Calculated properties

DFT (r2SCAN) gives a Zr_Ta center (3-fold site) in hexagonal Ta2NbN3 in P-6, #174 (25% Zr doping) a density of electronic states g(E) within roughly 0.4 eV on either side of the Fermi level of 0.132 states/eV per atom.